Computed values

| Crystal | System | Method | Calculated largest gap near E<sub>F</sub> [eV] | Calculated occupied-unoccupied gap [eV] |
|---|---|---|---|---|
| HfSe<sub>3</sub> | sheet | HSE06 | 1.296 | 1.296 |